First-principles data

With optB88-vdW//r2SCAN+rVV10, we obtain for the reaction MoO2Cl2 → MoO2Cl* + Cl* at a full inhibitor layer of (dimethylamino)trimethylsilane (bound by SiMe3(NMe2) → SiC3H9* + C2H6N*; 1.2 per nm²) on W(110) with a (2×1) overlayer of 0.5 ML O in threefold hollow sites (1.70 nm² cell) (remark: not checked against measurements; an unconfirmed saddle) an apparent activation energy relative to the separated reactants of -1.67 eV, an ETS − EIS, with the adsorbed state as initial state (IS) of 0.17 eV and an inhibitor-induced shift in transition-state energy (inhibited minus uninhibited surface, each at its best site) of 0.12 eV.

With optB88-vdW//r2SCAN+rVV10, we obtain for the reaction [C6H6N]* + MoCl5 → Cl* + [C6H6N]MoCl4* at a full inhibitor layer of aniline (bound by aniline → C6H6N* + ½ H2; 3.9 per nm²) on Cu (100), bare (1.01 nm² cell) (remark: not checked against measurements; the top may be a constrained point on the way into the layer) an apparent activation energy relative to the separated reactants of 0.84 eV.

Calculations on the reaction [C2H5O]* + Ru(chd)(CO)3 → [C2H5O]Ru(chd)(CO)2* + CO (Ru(chd)(CO)3 = tricarbonyl(1,3-cyclohexadiene)ruthenium) at a full inhibitor layer of ethanol (bound by EtOH → C2H5O* + ½ H2; 6.7 per nm²), less one molecule per cell, on clean (100)-oriented TiN surface (1.78 nm² cell) with optB88-vdW//r2SCAN+rVV10 (remark: not checked against measurements; from a constrained structure, not a true saddle) yield an apparent activation energy relative to the separated reactants of 2.96 eV and an ETS − EIS, with the adsorbed state as initial state (IS) of 3.81 eV.

With r2SCAN+rVV10, we obtain for the reaction C3H8N* + H2O → NMe3 + OH* at a full inhibitor layer of trimethylamine (bound by NMe3 → C3H8N* + ½ H2; 3.2 per nm²) on Ru (0001), bare (1.57 nm² cell) (remark: this method missed its lab check on layers' densities and losses) an apparent activation energy relative to the separated reactants of 0.41 eV, a reaction energy with the products still adsorbed, referenced to the separated reactants of -0.40 eV, an energy of the separated products relative to the separated reactants of 0.58 eV, an overall energy change from isolated reactants to isolated products (with annealing of the surface) of 0.26 eV and a ΔE_des (gaseous product) of 0.98 eV.

Calculations on the reaction Hf(NMe2)4 → HfC8H24N4(H)* (in which the surface's O-H bond parts, with what it took from the surface in brackets; Hf(NMe2)4 = tetrakis(dimethylamido)hafnium) at a full inhibitor layer of pinacolborane (bound by HBpin + H* → BC6H12O2* + H2; 3.3 per nm²) on a-HfO2 with a surface OH coverage of 6.7 per nm² (1.19 nm² cell) with ωB97M-V//r2SCAN+rVV10 (remark: not checked against measurements; a higher saddle may lie on the way; one patch of a glass that a learned potential made) yield an apparent activation energy relative to the separated reactants of 2.05 eV and an ETS − EIS, with the adsorbed state as initial state (IS) of 2.82 eV.

With optB88-vdW//r2SCAN+rVV10, we obtain for the reaction O-H* + AlHMe2 → O-AlMe2* + H2 (AlHMe2 = hydridodimethylaluminium) at a full inhibitor layer of (dimethylamino)trimethylsilane (bound by SiMe3(NMe2) + H* → SiC3H9* + C2H7N; 0.7 per nm²) on methylated a-SiO2 (SiOCH model) with 2.8 Si-CH3 and 1.4 OH per nm² (1.45 nm² cell) (remark: not checked against measurements; one patch of a glass that a learned potential made; the slab may have a lower form) an apparent activation energy relative to the separated reactants of 0.32 eV, an ETS − EIS, with the adsorbed state as initial state (IS) of 1.24 eV, an inhibitor-induced shift in transition-state energy (inhibited minus uninhibited surface, each at its best site) of 1.10 eV, a reaction energy with the products still adsorbed, referenced to the separated reactants of -1.28 eV and an energy of the separated products relative to the separated reactants of -1.12 eV.